Calculated properties

r²SCAN+rVV10 run on GdAlO3(100) (Pnma) with a CdSe(110) (F-43m) overlayer, lattice match 2 finished: interfacial work of separation = 0.579 J/m^2, closest atomic contact across the interface = 2.20 Å, interface dipole (ID) = 0.509 eV
r²SCAN with HSE06 band edges run on PbTi on a-HfO2 (remark: a learned potential made the glass; doubtful) finished: p-SBH = 4.13 eV
r²SCAN with HSE06 band edges run on Tb on SiGe(110) (remark: 4f levels left out) finished: n-SBH = 0.545 eV, p-SBH = 0.489 eV
r²SCAN+rVV10 run on TiS2(0001) (P-3m1) with an InSe(0001) (P-6m2) overlayer finished: interfacial work of separation = 0.251 J/m^2, closest atomic contact across the interface = 3.42 Å, interface dipole (ID) = -0.369 eV
r²SCAN+rVV10 with HSE06 band edges run on Pd(100) (Fm-3m)/C(100) (Fd-3m), lattice match 4 (remark: this method failed a lab check: a barrier's change between two metals on one substrate) finished: n-SBH = 3.92 eV, p-SBH = 1.38 eV [measured: Pd on C (diamond): Schottky barrier for holes -0.27 eV (hydrogen-terminated surface)]
r²SCAN+rVV10 with HSE06 band edges run on Fm-3m MgO(100) on Pbcn Rh2S3(001), fit 2 finished: valence-band offset (film minus the substrate) = -0.612 eV, conduction-band offset (film minus the substrate) = 4.94 eV
r²SCAN+rVV10 run on KH(110) (Fm-3m) with a CdS(110) (F-43m) overlayer, lattice match 3 finished: interfacial work of separation = 1.17 J/m^2, closest atomic contact across the interface = 1.85 Å, interface dipole (ID) = 3.31 eV
r²SCAN+rVV10 with HSE06 band edges run on Ca(110) (Fm-3m)/Zn2SiO4(11-20) (R-3) (remark: this method failed a lab check: a barrier's change between two metals on one substrate) finished: n-SBH = 0.615 eV, p-SBH = 4.24 eV
r²SCAN+rVV10 with HSE06 band edges run on HfNI/SnS bilayer (remark: this method failed a lab check: barrier for holes) finished: valence-band offset (bottom layer minus the top layer) = 0.203 eV
r²SCAN+rVV10 with HSE06 band edges run on AlOCl/CdPSe3 bilayer finished: conduction-band offset (top layer minus the bottom layer) = 2.46 eV
r2SCAN run on Zr-Mo-In compound Zr2MoIn (space group Fm-3m) finished: magnetic moment = 0.00 μ_B/atom
r²SCAN+rVV10 run on RuAl(110) on a HfO2(101) (tetragonal zirconia structure) substrate finished: separation between the metal and substrate slabs = 1.53 Å
r²SCAN+rVV10 with HSE06 band edges run on ZrSe2(0001) (P-3m1) on SnO2(100) (P4_2/mnm) finished: valence-band offset (film minus the substrate) = 2.86 eV, conduction-band offset (film minus the substrate) = 0.848 eV
r2SCAN run on a-SiO2/(Li,Be)Ox/a-HfO2 (Li:Be = 75:25 in the interlayer) (remark: a learned potential made the glass) finished: ΔVT = -0.697 V, increase in total thickness (Δd) = 0.983 Å, energy difference ΔE per cation relative to the parent oxide crystal = -0.388 eV
r²SCAN+rVV10 run on MgTa2O6(100) (P4_2/mnm) with a NdOCl(001) (P4/nmm) overlayer finished: interfacial work of separation = 0.779 J/m^2, closest atomic contact across the interface = 2.31 Å, interface dipole (ID) = -0.474 eV
r²SCAN+rVV10 with HSE06 band edges run on Cu2WS4 on WSTe finished: conduction-band offset (top layer minus the bottom layer) = -0.841 eV